(001) gamma-SnF<sub>2</sub> surface, d<sub>slab</sub> = 10.3 Å; HSE06@PBE; conduction band minimum below the vacuum level 2.33 eV
ordered GaTe<sub>0.5</sub>S<sub>0.5</sub>, nanosheet; PW91; conduction band minimum below the vacuum level 4.16 eV
(10-10) MgCd<sub>2</sub>Zn<sub>3</sub>O<sub>6</sub> surface (#157), d<sub>slab</sub> = 10.2 Å; r²SCAN+D4; conduction band minimum below the vacuum level 4.35 eV
rutile TiO2 (P42/mnm), (001) surface, 8.8 Å film; HSE03; conduction band minimum below the vacuum level 3.40 eV; vs lab value: TiO2 (rutile, P42/mnm): electron affinity = 3.9 eV (approximate)
AgBP<sub>2</sub>S<sub>6</sub> (#5), nanosheet, N = 2 layers; rVV10; conduction band minimum below the vacuum level 4.66 eV
(100) rutile-type SiO<sub>2</sub> surface, d<sub>slab</sub> = 8.5 Å; RPBE; conduction band minimum below the vacuum level 3.91 eV; vs lab value: SiO2 (phase not stated): electron affinity = 0.9 eV
(10-10) CsCdBr<sub>3</sub> surface (#194), d<sub>slab</sub> = 13.2 Å; DFT-r2SCAN; conduction band minimum below the vacuum level 2.36 eV
SrSbBr (Fdd2), (100) surface, 6.2 Å film; rSCAN (remark: doubtful: the cells may differ in a second way, such as a distortion that only some of them made, so their differences needn't come from the stated change); conduction band minimum below the vacuum level 3.84 eV
(010) HfO<sub>2</sub> surface (#29), d<sub>slab</sub> = 15.0 Å; HSE06@PBE; conduction band minimum below the vacuum level 2.84 eV; vs lab value: HfO2 (phase not stated): electron affinity = 2.7 eV
(001) β-TaNO surface (#14), d<sub>slab</sub> = 5.1 Å; AM05; conduction band minimum below the vacuum level 4.73 eV
(010) PbCd<sub>4</sub>S<sub>5</sub> surface (#12), d<sub>slab</sub> = 3.9 Å; PBE0@PBE; conduction band minimum below the vacuum level 3.11 eV
(110) zinc-blende AlSb surface, d<sub>slab</sub> = 11.0 Å; DFT-r2SCAN; conduction band minimum below the vacuum level 4.28 eV; vs lab value: electron affinity = 3.65 eV (single crystal, (110) face, photoelectric threshold minus gap)
GeSb<sub>2</sub>Se<sub>4</sub> (#160), nanosheet, 1 ML; rev-vdW-DF2 (remark: doubtful); conduction band minimum below the vacuum level 5.76 eV
2H-WSSe, nanosheet, N = 2 layers; AM05 (remark: doubtful); conduction band minimum below the vacuum level 4.61 eV
orthorhombic TlF (#57), nanosheet, N = 3 layers; DFT (LDA); conduction band minimum below the vacuum level 2.97 eV
CsLiS (P63/mmc), (11-20) surface, 8.5 Å film; rSCAN; conduction band minimum below the vacuum level 1.31 eV
ordered Cd<sub>0.5</sub>Hg<sub>0.5</sub>Te, (11-20)-oriented slab, ~9 Å slab cut parallel to {110} of the cubic parent structure, with S occupying the outermost Te sites; BLYP; conduction band minimum below the vacuum level 4.41 eV
(0001) alpha-quartz BeF<sub>2</sub> surface (#152), d<sub>slab</sub> = 7.0 Å; DFT-r2SCAN; conduction band minimum below the vacuum level 2.14 eV
Ga2AlP3 (P3m1), (11-20) surface, 7.8 Å film; DFT (LDA); conduction band minimum below the vacuum level 4.45 eV
(010) Na<sub>5</sub>LiC<sub>6</sub> surface (#44), d<sub>slab</sub> = 6.1 Å; r²SCAN+D3(BJ)-ATM; conduction band minimum below the vacuum level 0.94 eV
Bi2Te2Se (R-3m), sheet, 3 layers; LAK; conduction band minimum below the vacuum level 4.25 eV
BiNbC<sub>2</sub> (#160), nanosheet, 1 ML; HSE06@PBE (remark: doubtful); conduction band minimum below the vacuum level 4.58 eV
(100) SrCaTi<sub>2</sub>O<sub>6</sub> surface (#121), d<sub>slab</sub> = 5.4 Å; DFT-PBE; conduction band minimum below the vacuum level 2.41 eV
(11-20) ordered ZnS<sub>0.5</sub>Se<sub>0.5</sub> surface (#160), d<sub>slab</sub> = 3.9 Å; DFT-PBEsol; conduction band minimum below the vacuum level 3.30 eV